Calculated properties

We ran r²SCAN+rVV10//rev-vdW-DF2 on the deposition of solid Mo from MoF₅ vapor and 5/3 equiv of gaseous SiH₃CH₃ with 5/3 SiF₃CH₃ and 5/2 H₂ as gaseous byproducts (remark: this method missed its lab check, putting depositions too far uphill) and found that its ΔEel for the reaction is -6.44 eV, its reaction free energy at 200 °C with each gas at 1 bar is -6.98 eV, its reaction free energy at 300 °C with each gas at 1 bar is -7.09 eV and its reaction free energy at 400 °C with each gas at 1 bar is -7.20 eV.
We ran r²SCAN+rVV10//rev-vdW-DF2 on the reaction Ru(acac)2(CO)2(g) + chd(g) → Ru(s) + cyclo[CH2CH2CH2CH2CHCH](g) + 3 C2H4(g) + 6 CO(g) (acac: acetylacetonate, chd: 1,3-cyclohexadiene) (remark: this method missed its lab check, putting depositions too far uphill) and found that its ΔEel for the reaction is 8.59 eV, its reaction free energy at 200 °C with each gas at 1 bar is 2.01 eV, its reaction free energy at 300 °C with each gas at 1 bar is 0.77 eV and its reaction free energy at 400 °C with each gas at 1 bar is -0.45 eV.
We ran optB88-vdW//rev-vdW-DF2 on the reaction 1/2 [RhCl(CO)2]2(g) + 1/4 N2H4(g) → Rh(s) + 2 CO(g) + 1/4 N2(g) + HCl(g) (remark: this method missed its lab check, putting depositions too far uphill) and found that its ΔEel for the reaction is 1.54 eV, its reaction free energy at 200 °C with each gas at 1 bar is -0.34 eV, its reaction free energy at 300 °C with each gas at 1 bar is -0.68 eV and its reaction free energy at 400 °C with each gas at 1 bar is -1.02 eV.
When the reaction Ir(cod)Cp(g) + 1/4 CH3OH(g) → Ir(s) + cod(g) + CpH(g) + 1/4 CO(g) (cod: 1,5-cyclooctadiene) is calculated with RPBE//rev-vdW-DF2 (remark: this method missed its lab check, putting depositions too far uphill), the ΔEel for the reaction is -0.03 eV, the reaction free energy at 200 °C with each gas at 1 bar is -1.01 eV, the reaction free energy at 300 °C with each gas at 1 bar is -1.20 eV and the reaction free energy at 400 °C with each gas at 1 bar is -1.39 eV.